Be3ZnTe4 [P-43m] was studied in HSE06, where its calculated min. direct gap equals 2.64 eV, its calculated Eg^SOC equals 2.33 eV, its crystal density equals 5.22 g/cm^3 and its decomposition energy (negative if stable) equals 23 meV per atom.